silicon (Si) [#227], Cu interstitial at the (111) ISF, net charge +1, measured from its minimum-energy position in the bulk by HSE06 on r2SCAN geometries (VASP) (remark: not checked against measurements) → segregation energy at a site with 6 silicon neighbours, 0.0 Å from the fault centre 0.040 eV